Calculated properties

Task: estimate the r2SCAN result for BaAuN [No. 15].
Answer: average of the 2 shortest interatomic distances from the Au site 2.082 Å

Task: estimate the r2SCAN result for Cs4CuAuAs2 [No. 12].
Answer: average of the 2 shortest interatomic distances from the Au site 2.505 Å

Task: estimate the r2SCAN result for Au3Cd2AsO6 [No. 12].
Answer: average of the 2 shortest interatomic distances from the Au site 2.050 Å